Crystal  Case  Theory  Remark  Infrared intensity (per cell, field normal to the surface) [km/mol]
OH-terminated α-cristobalite SiO2(101) with 4.9 single Si-OH groups per nm²  band of the rock of CH3 bonded to N (mixed with the rock of CH3 bonded to C; the higher in wavenumber of 2 such; one mode per cell) at the reacting site before the step O-Hf(NEtMe)(OH)2* + H2O → O-Hf(OH)3* + HNEtMe (earlier: Hf(NEtMe)4 binds at O-H and loses NEtMe as HNEtMe, then H2O replaces the grafted group's NEtMe with OH, releasing HNEtMe (twice)), 1.6 nm² cell  rev-vdW-DF2  not checked against measurements  13
bare Rh(111)  band of the symmetric Rh-Ti stretch of Ti bonded to two Cl and four Rh (mixed with the symmetric Ti-Cl stretch of Cl bonded to Rh and Ti; one mode per cell) at the reacting site after the step TiCl3* → TiCl2* + Cl* (earlier: TiCl4 dissociates at its bond to Cl), 1.0 nm² cell  DFT (PBEsol)  not checked against measurements; the product may have lower forms  10
amorphous InGaZnO4 surface with 6.9 OH groups per nm²  band of the bend of OH bonded to Ga and In (mixed with the bend of OH bonded to two Zn; the 3rd highest in wavenumber of 3 such; one mode per cell) at the reacting site before the step O-H* + O-AlMe2* → (O)2AlMe* + CH4 (earlier: AlMe3 monomer binds at O-H and loses Me as CH4), 1.2 nm² cell  DFT (PBEsol)  not checked against measurements; one small patch, and a learned potential made the glass  0.1
bare Ir(111)  band of the antisymmetric deformation of CH3 bonded to Ir (mixed with the antisymmetric deformation of CH3 bonded to Ga; 2 modes per cell) at the reacting site after the step GaMe3 → GaMe2* + Me*, 1.0 nm² cell  r2SCAN+rVV10  not checked against measurements; the product may have lower forms  0.3